| formula | symmetry | case | functional | remark | result |
|---|---|---|---|---|---|
| tetragonal Zn2GeO4 | No. 122 | (110) surface plane, 10.1-Å-thick slab | DFT (PBE) | - | ionization energy 7.81 eV |
| Sb2Se2Te | - | neutral Sb vacancy in a sheet, 35-atom cell, from the pure elements | DFT-LDA | doubtful: it includes the strain energy of another functional's geometry | defect formation enthalpy ΔHf 1.97 eV |
| rhombohedral YCl (yttrium chloride) | No. 166 | 2D form, 3 layers thick | DFT-LDA | - | DOS near EF (about ±0.2 eV) 1.568 states/eV per atom |
| TaN (tantalum nitride) | - | thin (11-20)-oriented layer, approx. thickness 7 Å, Nb instead of the outermost Ta | DFT (PBEsol) | - | workfunction 4.06 eV |
| monoclinic Hf3CN2 | No. 12 | - | r2SCAN meta-GGA | - | DOS near EF (about ±0.4 eV) 0.237 states/eV per atom |
| tetragonal ordered Cd0.2Zn0.8Te | No. 119 | - | PET-OMAD-S (machine-learned potential) | - | V/N 29.2 Å^3/atom |
| Cu2ZnGeTe4 | I-42m | Mn substituting for Cu, 1 in 8 | r2SCAN meta-GGA | - | lattice parameter a 6.073 Å; lattice parameter c 12.04 Å; average distance from the dopant site to its 4 nearest neighbors 2.692 Å; ΔV_atom/V_atom 1.996 % |
| trigonal ordered TiS1.5Se0.5 | No. 156 | - | r²SCAN+rVV10 | doubtful: the average over energy may be far from the value at the Fermi level itself, and can even change the other way | DOS near EF (about ±0.4 eV) 0.270 states/eV per atom |
| rucklidgeite (PbBi2Te4) | - | - | BLYP | - | computed minimum direct band gap 0.517 eV |
| CsInSe3 | P21/c | - | HSE06@PBE | - | computed minimum direct band gap 2.350 eV |
| orthorhombic ordered Si0.5Ge0.5 | No. 40 | (100) surface plane, hydrogen-terminated film, 3.9 Å thick | PBE0@PBE | - | computed minimum direct band gap 3.485 eV |
| monoclinic InGa2PAs2 | No. 8 | Si_P, 1 of 5 replaced | r2SCAN meta-GGA | doubtful | substitutional energy 1.82 eV |
| monoclinic intermetallic Ru2CuAl6 | No. 12 | - | r2SCAN meta-GGA | - | V/N 13.8 Å^3/atom |
| orthorhombic CdPdO2 (cadmium palladium oxide) | No. 53 | (110) surface plane, 5.3-Å-thick slab | r2SCAN meta-GGA | - | electron affinity (EA) 4.33 eV |
| 3R-TaS2 | No. 160 | 2D form, 2 layers thick | DFT-LDA | - | DOS near EF (about ±0.2 eV) 0.746 states/eV per atom |
| hcp Os | - | Ir_Os, 1 of 36 replaced | r2SCAN meta-GGA | - | substitutional energy -0.06 eV |